formula, space group, method, heat of formation [eV per atom]
Sn4Zr3Er2, "P21/c, monoclinic", r2SCAN meta-GGA, -0.74
Zn2Ir4NaKGe4, "Pmma, orthorhombic", r²SCAN+rVV10, -0.30
LiYSi, P4/nmm, vdW-DF-cx, -0.60
Gd3O(CO3)3(OH), "P31c, trigonal", r2SCAN meta-GGA, -2.45
Zr4HfN4, "I4/m, tetragonal", r2SCAN meta-GGA, -1.74
Ba3Ge2N2, "P21/m, monoclinic", r²SCAN+rVV10, -0.81
W3MnRb8O16, "Pm, monoclinic", r²SCAN+U, -2.14
Sn6Bi4La2O21, "I-42d, tetragonal", r2SCAN meta-GGA, -2.02
Mg16Bi6O25, "C2/m, monoclinic", r²SCAN+U, -2.47
Fe2As, "P-62m, hexagonal", OFR2, -0.02
KPb2BiSe2S2, R-3m, r²SCAN+rVV10, -0.80
V8Si9As7, "P4mm, tetragonal", r2SCAN meta-GGA, -0.44
Cd9O2H2I2Cl4F10, "P-3m1, trigonal", HSE06+D3, -1.69
V2Al4O9, "P-3c1, trigonal", r²SCAN+U, -3.07
Ba2TlF7, "R-3, rhombohedral", r2SCAN meta-GGA, -3.34
Ta5Sn2C4, P-3m1, r2SCAN meta-GGA, -0.48
CaBi2O6, Pnma, r2SCAN meta-GGA, -1.49
GaTaNa10P6, "Cm, monoclinic", r2SCAN meta-GGA, -0.55
Mo2Nb2O11, "P-1, triclinic", r2SCAN meta-GGA, -2.45
Tl2TiO5, Pnma, HSE06 hybrid DFT, -1.57
Mn4Y3CaSrNaK2O16, "P-1, triclinic", r2SCAN meta-GGA, -2.69
MgAg2GeS4, "I-4, tetragonal", r2SCAN meta-GGA, -0.65
Li3Ni2Zn8, I-43m, r2SCAN meta-GGA, -0.20
Ti2NH, "I41/amd, tetragonal", r2SCAN meta-GGA, -1.21
V2HgO6, "C2/m, monoclinic", r²SCAN+rVV10, -2.09
Zr2Si2TeSe, "P4mm, tetragonal", r2SCAN meta-GGA, -1.04
Ni2GeSi, "P21/c, monoclinic", r2SCAN meta-GGA, -0.37
Al2AuPtPdHf3Sb, "P3m1, trigonal", r2SCAN meta-GGA, -0.82
TiPbO4, "P2/c, monoclinic", r²SCAN+rVV10, -2.20
Nb2AlLiTeSe3Cl3, "R3, rhombohedral", optB86b-vdW, -1.21
V10S21, "P-1, triclinic", r²SCAN+rVV10, -1.00
Bi7AlSi8O28, C2, B3LYP, -2.29